| Compound | Space group | Theory | Remark | Magnetic moment [μB per atom] |
|---|---|---|---|---|
| Sr<sub>3</sub>Mo<sub>2</sub>Al<sub>3</sub> | No. 63 | DFT (r2SCAN) | - | 0.00 |
| CuZn<sub>9</sub>O<sub>10</sub> | No. 8 | r2SCAN+U+rVV10 | - | 0.00 |
| BaAl(BO<sub>3</sub>)F<sub>2</sub> | No. 190 | DFT (r2SCAN) | - | 0.00 |
| SrAgNbO<sub>4</sub> | No. 26 | DFT (r2SCAN) | - | 0.00 |
| SrScO | No. 63 | DFT-PBEsol | the magnetic order is undecided | 0.08 |
| Mg5Be7As8 | Pm | r2SCAN+rVV10 | - | 0.00 |
| BaAg<sub>2</sub>MnO<sub>6</sub> | No. 1 | DFT (r2SCAN) | the magnetic order is undecided | 0.10 |
| ordered ZnSe<sub>0.5</sub>S<sub>0.5</sub> | No. 33 | hybrid DFT (HSE06) | - | 0.00 |
| In<sub>2</sub>MoO<sub>6</sub> | No. 60 | DFT (r2SCAN) | - | 0.00 |
| Cu<sub>4</sub>HfO<sub>4</sub> | No. 54 | r2SCAN+rVV10 | - | 0.00 |
| La3Si3Sb | P-1 | DFT (r2SCAN) | - | 0.00 |
| TiTa<sub>3</sub>O<sub>8</sub> | No. 71 | DFT-PBEsol | - | 0.00 |
| LiNbFeGa | F-43m | DFT (r2SCAN) | - | 0.25 |
| In2Ge3Sb2 | Pm | HSE06+D3 | - | 0.00 |
| FeCuC | P3m1 | DFT (r2SCAN) | the magnetic order is undecided | 0.90 |
| Ti<sub>3</sub>Se<sub>4</sub> | No. 176 | DFT (r2SCAN) | - | 0.01 |
| La<sub>2</sub>AlWN<sub>5</sub> | No. 135 | DFT (r2SCAN) | - | 0.00 |
| MnV11N6H2 | Pm | DFT (r2SCAN) | the magnetic order is undecided | 0.15 |
| Mn<sub>3</sub>C<sub>6</sub>N<sub>8</sub>S<sub>3</sub> | No. 174 | r2SCAN+U+rVV10 | the magnetic order is undecided | 0.25 |
| Cu2ZnMn(AsO4)2 | C2/m | DFT (r2SCAN) | - | 0.00 |
| Ni<sub>3</sub>Ga<sub>2</sub>Ge | No. 19 | DFT (r2SCAN) | - | 0.00 |
| NbInSn | No. 40 | DFT (r2SCAN) | - | 0.00 |
| iron cobalt germanide (FeCoGe2) | Pm-3m, no. 221 | DFT (r2SCAN) | - | 0.30 |
| BiPtO<sub>4</sub> | No. 1 | r2SCAN+rVV10 | - | 0.00 |
| Ni<sub>2</sub>Au<sub>2</sub>Se<sub>5</sub> | No. 10 | r2SCAN+rVV10 | - | 0.00 |
| NbCo<sub>7</sub>P<sub>24</sub> | No. 148 | DFT (r2SCAN) | - | 0.00 |
| HgNbSe<sub>3</sub> | No. 1 | r2SCAN+rVV10 | the magnetic order is undecided | 0.17 |
| Ba<sub>3</sub>CaH<sub>7</sub> | No. 63 | DFT (r2SCAN) | - | 0.00 |
| Ru<sub>2</sub>VO<sub>5</sub> | No. 14 | r2SCAN+U | the magnetic order is undecided | 0.11 |
| W<sub>3</sub>Pb | No. 123 | DFT (r2SCAN) | - | 0.00 |
| ReRuIr<sub>2</sub> | No. 63 | DFT (r2SCAN) | - | 0.00 |
| AuNO<sub>3</sub> | No. 63 | DFT (r2SCAN) | - | 0.00 |